TiN(111), with a full layer of O in the places of the next N, and H on one O in three, carrying the product of O-H* + Ru(dmbd)(CO)3 → O-Ru(CO)3(dmbd·H)*, reaction Ru(CO)3(dmbd·H)* + H2 → Ru(CO)2(dmbd·H)(H2)* + CO, lateral cell area: 0.93 nm² | RPBE//r2SCAN+rVV10 (remark: not checked against measurements; includes a rearrangement of the surface) | activation barrier (from the adsorbed state): 0.61 eV